Calculated properties

[r2SCAN+rVV10 with HSE06 band edges] Cmcm Hf3AlN(001) on top of Cc gallium(III) selenide (010) (remark: this method failed a lab check: a barrier's change between two metals on one substrate): Schottky barrier Φn = 0.562 eV, Schottky barrier Φp = 1.49 eV
[r2SCAN+rVV10 with HSE06 band edges] MoSi2N4 monolayer/HfSiS interface (remark: this method failed a lab check: a barrier's change between two contacts, against spectra): Schottky barrier Φn = 1.18 eV, Schottky barrier Φp = 1.20 eV
[r2SCAN+rVV10 with HSE06 band edges] MoSSe monolayer (Se side down)/vanadium nitride (100) interface (remark: this method failed a lab check: a barrier's change between two contacts, against spectra): Schottky barrier Φn = 0.436 eV, Schottky barrier Φp = 1.51 eV
[r2SCAN+rVV10 with HSE06 band edges] Fd-3m Ti2C(100) on Fm-3m KCl(100) (remark: this method failed a lab check: a barrier's change between two metals on one substrate): Schottky barrier Φn = 1.28 eV, Schottky barrier Φp = 5.31 eV
[r2SCAN+rVV10 with HSE06 band edges] R-3m SrSn2As2(0001) on top of P4_2/mnm magnesium fluoride (100) (remark: this method failed a lab check: a barrier's change between two metals on one substrate): Schottky barrier Φn = 2.00 eV, Schottky barrier Φp = 7.63 eV
[r2SCAN+rVV10 with HSE06 band edges] Fm-3m platinum(100) on top of Fm-3m strontium oxide (100) (remark: this method failed a lab check: a barrier's change between two metals on one substrate): Schottky barrier Φn = 2.73 eV, Schottky barrier Φp = 2.05 eV
[r2SCAN+rVV10 with HSE06 band edges] Pbcn dimolybdenum carbide (101) on top of P4_2/mnm titanium dioxide (100), coincidence cell 3 (remark: this method failed a lab check: a barrier's change between two metals on one substrate): Schottky barrier Φn = 0.467 eV, Schottky barrier Φp = 2.91 eV
[r2SCAN+rVV10 with HSE06 band edges] Cmcm YGe3(001) on top of P-3m1 CaMg2Sb2(0001) (remark: this method failed a lab check: a barrier's change between two metals on one substrate): Schottky barrier Φn = 1.04 eV, Schottky barrier Φp = 0.136 eV
[r2SCAN+rVV10 with HSE06 band edges] Pm-3m FeNi3(110) on top of Fm-3m magnesium oxide (100) (remark: this method failed a lab check: a barrier's change between two metals on one substrate): Schottky barrier Φn = 3.28 eV, Schottky barrier Φp = 3.41 eV
[r2SCAN+rVV10 with HSE06 band edges] Fm-3m iridium(111) on top of P-3m1 MgO2H2(0001) (remark: this method failed a lab check: a barrier's change between two metals on one substrate): Schottky barrier Φn = 5.44 eV, Schottky barrier Φp = 1.10 eV
[r2SCAN+rVV10 with HSE06 band edges] P63/mmc C(0001) on Pnma MoO3(100) (remark: this method failed a lab check: a barrier's change between two metals on one substrate): Schottky barrier Φn = 0.315 eV, Schottky barrier Φp = 2.89 eV
[r2SCAN+rVV10 with HSE06 band edges] P6_3/mmc Nb2AlC(0001) on top of R-3 zinc hexafluorostannate (01-12) (remark: this method failed a lab check: a barrier's change between two metals on one substrate): Schottky barrier Φn = 0.333 eV, Schottky barrier Φp = 5.99 eV
[r2SCAN+rVV10 with HSE06 band edges] P4_2/mnm CoGa3(001) on top of F-43m zinc telluride (100) (remark: this method failed a lab check: a barrier's change between two metals on one substrate): Schottky barrier Φn = 1.74 eV, Schottky barrier Φp = 0.298 eV
[r2SCAN with HSE06 band edges] Sc on BP(001) (remark: this method failed a lab check: a barrier's change between two contacts on one III–V crystal; this method failed a lab check: a barrier's change between two nitrides or other such compounds on Si or Ge): Schottky barrier Φn = 1.00 eV, Schottky barrier Φp = 0.947 eV
[r2SCAN+rVV10 with HSE06 band edges] C2/m tantalum diantimonide (001) on top of Ia-3 indium oxide (110) (remark: this method failed a lab check: a barrier's change between two metals on one substrate): Schottky barrier Φn = -0.561 eV, Schottky barrier Φp = 3.16 eV
[r2SCAN+rVV10 with HSE06 band edges] Fm-3m gold(111) on top of P2_1/c strontium pyroborate (001) (remark: this method failed a lab check: a barrier's change between two metals on one substrate): Schottky barrier Φn = 3.69 eV, Schottky barrier Φp = 2.48 eV
[r2SCAN+rVV10 with HSE06 band edges] Fm-3m Cu(100) on R-3c InF3(10-14), fit 2 (remark: this method failed a lab check: a barrier's change between two metals on one substrate): Schottky barrier Φn = 1.30 eV, Schottky barrier Φp = 5.14 eV
[r2SCAN+rVV10 with HSE06 band edges] R-3c nickel carbide (01-12) on top of P6_3mc aluminum nitride (10-10) (remark: this method failed a lab check: a barrier's change between two metals on one substrate): Schottky barrier Φn = 3.00 eV, Schottky barrier Φp = 2.64 eV
[r2SCAN+rVV10 with HSE06 band edges] P6/mmm scandium diboride (0001) on top of P6_3mc gallium nitride (10-10), coincidence cell 2 (remark: this method failed a lab check: a barrier's change between two metals on one substrate): Schottky barrier Φn = 0.602 eV, Schottky barrier Φp = 2.60 eV
[r2SCAN+rVV10 with HSE06 band edges] Fm-3m Au(100) on P42/mnm MnO2(100) (remark: this method failed a lab check: a barrier's change between two metals on one substrate): Schottky barrier Φn = 0.353 eV, Schottky barrier Φp = 1.42 eV
[r2SCAN+rVV10 with HSE06 band edges] Pnma titanium monosilicide (001) on top of Fd-3m carbon(111), coincidence cell 4 (remark: this method failed a lab check: a barrier's change between two metals on one substrate): Schottky barrier Φn = 4.06 eV, Schottky barrier Φp = 1.25 eV
[r2SCAN+rVV10 with HSE06 band edges] P6_3/mcm Hf5Ge3(10-10) on top of F-43m zinc sulfide (110) (remark: this method failed a lab check: a barrier's change between two metals on one substrate): Schottky barrier Φn = 0.884 eV, Schottky barrier Φp = 2.52 eV
[r2SCAN+rVV10 with HSE06 band edges] Fm-3m titanium carbide (100) on top of F-43m zinc sulfide (110) (remark: this method failed a lab check: a barrier's change between two metals on one substrate): Schottky barrier Φn = 1.92 eV, Schottky barrier Φp = 1.49 eV
[r2SCAN+rVV10 with HSE06 band edges] Fm-3m Co2FeAl(111) on top of Fm-3m magnesium oxide (100), coincidence cell 2 (remark: this method failed a lab check: a barrier's change between two metals on one substrate): Schottky barrier Φn = 3.00 eV, Schottky barrier Φp = 3.70 eV